First-principles data

r2SCAN ΔSCF gives an O atom (of a hydroxyl; neighbours Zn at 1.96 Å (which has 3 O), Zn at 2.16 Å (5 O), In at 2.22 Å (3 O); H at 0.984 Å; 0.98 Å from the defect) at interstitial H (charge -1; as a hydroxyl; nearest metals Zn at 2.3 Å, Zn at 2.6 Å, In at 2.9 Å, In at 3.0 Å and In at 3.3 Å) in reduced-density amorphous InGaZnO4 (ρ = 5.24 g cm⁻³) (remark: a learned potential made the glass; metals trap two of the electrons, and in HSE06 such forms are almost never as stable as charge +1; without the cell's charged background, about 0.2 eV higher per unit of positive charge) a ΔBE(O 1s) relative to the O mean in the defect-free film of 1.54 eV.
transition-state theory on rev-vdW-DF2//r2SCAN+rVV10 gives the reaction Mo(cht)(CO)3 → Mo(cht)(CO)2* + CO (Mo(cht)(CO)3 = tricarbonyl(cycloheptatriene)molybdenum) at a full inhibitor layer of butylphosphonic acid (bound by BuPO3H2 + OH* → PC4H10O3* + H2O; 3.4 per nm²) on amorphous SiO2 with 4.1 OH per nm² (1.45 nm² cell, gas at 10 Pa) (remark: not checked against measurements; from a constrained structure, not a true saddle; one patch of a glass that a learned potential made; the slab has a lower form; with estimated vibrations) a decadic logarithm of the rate coefficient in s⁻¹ for reaction out of the adsorbed state at 250 °C of -26.3.
RPBE//rev-vdW-DF2 predicts that Ru(C2H4)Cp(CO)2 adsorbed on Ru(10-15) (remark: the same calculation in rev-vdW-DF2 missed its lab check; some starts fell apart, so it may be short-lived) has an energy of formation from Ru(s), CH4(g), H2O(g) and H2(g) of 10.86 eV.
ωB97M-V//r2SCAN+rVV10 gives the reaction O-H* + MoCp2H2 → O-MoH2(C5H5)* + CpH (MoCp2H2 = bis(cyclopentadienyl)dihydridomolybdenum) at a full inhibitor layer of (dimethylamino)trimethylsilane (bound by SiMe3(NMe2) + H* → SiC3H9* + C2H7N; 2.7 per nm²), less one molecule per cell, on a-Al2O3 with an OH site density of 7.2 sites/nm² (supercell area of 1.11 nm²) (remark: not checked against measurements; one patch of a glass that a learned potential made; the slab has a lower form) a transition-state level, with the zero of energy at the separated reactants of 1.66 eV, an Ea from the adsorbed state of 2.66 eV, a change in transition-state energy on inhibition, inhibited minus uninhibited, most favourable site on each surface of 0.73 eV, an energy of the adsorbed products relative to the separated reactants of 0.73 eV and a reaction energy including product desorption, relative to the separated reactants of 0.72 eV.
r2SCAN+rVV10 predicts that the ligand transfer F* + Al(CH3)3 → CH3* + AlF(CH3)2, which hands CH3 to a top Hf atom (originally bonded to 5 F and 3 O) on m-HfO2(-111) fluorinated to 18.3 F per nm² (cell area 1.31 nm²) (remark: the starting site has a lower form; the surface is metastable, as it has a lower form) has a ΔE_ZPE for the barrier measured from the adsorbed state of 0.04 eV, a zero-point correction to the apparent activation barrier, measured from the separated reactants of 0.09 eV, a ΔZPE_ads (before reaction) of 0.04 eV and a ZPE correction to the reaction energy (separated reactants → separated products) of 0.02 eV.